{"compound": "MnNiRh4Ga2", "space_group": "P4/mmm, no. 123", "method": "r2SCAN + SOC", "magnetocrystalline anisotropy constant [MJ/m³]": -0.21, "magneto-crystalline anisotropy energy E_MCA [meV per magnetic atom]": -0.070}
{"compound": "Zr6FeSi2", "space_group": "P-62m, no. 189", "method": "r2SCAN + SOC", "magnetocrystalline anisotropy constant [MJ/m³]": 0.066, "magneto-crystalline anisotropy energy E_MCA [meV per magnetic atom]": 0.072}
{"compound": "Pd5Pt4Ag", "space_group": "P4/mmm, no. 123", "method": "r2SCAN + SOC", "magnetocrystalline anisotropy constant [MJ/m³]": 0.71, "magneto-crystalline anisotropy energy E_MCA [meV per magnetic atom]": 0.096, "anisotropy field Ba [T]": 8.8, "magnetic hardness parameter √(K/(μ₀M_s²))": 4.64, "theoretical (BH)_max [kJ/m³]": 8}
{"compound": "Ni2In-type FeNiGe", "method": "r2SCAN + SOC", "magnetocrystalline anisotropy constant [MJ/m³]": 0.27, "magneto-crystalline anisotropy energy E_MCA [meV per magnetic atom]": 0.060}
{"compound": "Ti2VGe", "space_group": "P4/mmm, no. 123", "method": "r2SCAN + SOC", "magnetocrystalline anisotropy constant [MJ/m³]": 0.44, "magneto-crystalline anisotropy energy E_MCA [meV per magnetic atom]": 0.17}
{"compound": "FePd9Au2", "space_group": "P4/mmm, no. 123", "method": "r2SCAN + SOC", "magnetocrystalline anisotropy constant [MJ/m³]": -0.84, "magneto-crystalline anisotropy energy E_MCA [meV per magnetic atom]": -0.96}
{"compound": "Ti2NbFe3", "space_group": "P4/mmm, no. 123", "method": "r2SCAN + SOC", "magnetocrystalline anisotropy constant [MJ/m³]": -0.20, "magneto-crystalline anisotropy energy E_MCA [meV per magnetic atom]": -0.035}
{"compound": "Ti5Co6In", "space_group": "Cmmm, no. 65", "method": "r2SCAN + SOC", "magnetocrystalline anisotropy constant [MJ/m³]": 0.033, "magneto-crystalline anisotropy energy E_MCA [meV per magnetic atom]": 0.0057, "anisotropy field Ba [T]": 0.23, "magnetic hardness parameter √(K/(μ₀M_s²))": 0.57, "theoretical (BH)_max [kJ/m³]": 25}